At the r2SCAN+rVV10 level, a slab model of the orthorhombic Pca21 ZrO2 (011) surface (free-standing, 8 cation layers) (1 N on O sites at the positive face and as many added H⁺ at the negative face per 38 Å² cell, polar c axis) (remark: not checked against measurements) shows a surface formation energy (mean of both faces, relative to the crystal and free NH3 and H2O at 0 K) of 2.03 J/m², an excess energy over the bulk monoclinic (P21/c) polymorph and free NH3 and H2O molecules at 0 K of 633.8 meV per cation and a ΔE_bulk of the parent phase relative to the m-phase (P21/c) of 34.8 meV per cation. At the PBEsol on r2SCAN+rVV10 geometries level, an isolated slab with 10 metal-atom layers built from bulk P21/c Hf0.5Zr0.5O2 in the (110) orientation (bare, with alternating planes of hafnium and zirconium) (remark: not checked against measurements) shows a surface formation energy (mean of both faces) of 1.45 J/m², a ΔE vs. bulk monoclinic (P21/c) of 346.5 meV per cation, a ΔE_bulk of the parent phase relative to the m-phase (P21/c) of 0.1 meV per cation and an absolute electrostatic potential energy difference between the vacuum regions on either side of the slab of 0.07 eV.